First-principles data

| compound | space group | theory | remark | formation energy referenced to the Pmmm phases of Pb₂TeSe and Pb₂TeS [meV per atom] |
|---|---|---|---|---|
| Pb₆S₂SeTe₃ | No. 47 | r2SCAN meta-GGA | doubtful: the cell and its end members may not have kept one structure | 7.17 |
| Pb₆SSe₂Te₃ | No. 25 | DFT-LDA | doubtful: the cell and its end members may not have kept one structure | 2.816 |